According to B3LYP-D4/C-PCM, the intermediate in the aqueous oxidation of the Si-H bond of Si(SiH3)F2-H (a cluster model of silicon) by peracetic acid with HF (3 further explicit waters, etchant at 1 mol/L, its parts already together, multistep oxidation; at this point: adduct) has a Si–H distance to the leaving group of 1.484 Å, a d(Si–O) of the new bond of 1.863 Å and a ∠(new ligand–central atom–leaving group) of 81 degrees.